Calculated properties

When Rb4SSe (space group P4/mmm, no. 123) (-1% biaxial strain in the (001) plane) is calculated with PET-MAD-S 1.6+D3(BJ) (machine-learned potential), the wavenumber of the lowest-lying optical phonon at the Brillouin zone centre (negative if imaginary) is 54.95 1/cm.

We ran r²SCAN+D3(BJ) on tellurium disulfide (TeS2) (space group P-3m1, no. 164) (remark: doubtful: two programs disagree under rev-vdW-DF2) and found that its structural energy difference relative to the C2 form is 41.42 meV per atom.

When ScIn2YN4 (space group R3m) is calculated with DFT (r2SCAN), the volume is 12.9 A^3/atom.

When LiTe (space group P-1, no. 2) is calculated with hybrid DFT (HSE06), the mass density is 4.051 g/cc, the nearest-neighbor distance averaged over all atoms is 2.794 Å, the cell parameter a is 4.753 Å, the cell parameter along the b axis is 4.904 Å, the lattice parameter c is 5.927 Å and the avg. NN distance at the Te site (7 neighbors) is 2.948 Å.

When KZn2InSe4 (space group I222, no. 23) is calculated with hybrid DFT (HSE06), the calculated band-gap energy is 2.35 eV.

We ran MACE-MPA-0 (machine-learned potential) on Cd2Zn3S2Se3 (space group Imm2, no. 44) (-1.5% uniaxial strain along [010]) and found that its volume is 24.4 A^3/atom.

When Fr2BaCl4 (space group I4/mmm, no. 139) is calculated with HISS, the wavenumber of the lowest-lying optical phonon at the Brillouin zone centre (negative if imaginary) is -35.80 1/cm.

We ran DFT (r2SCAN) on CsBeBrCl2 (space group Cc) (+2.4% uniaxial strain along [100]) and found that its calculated lowest direct band-gap energy E_dir is 5.837 eV.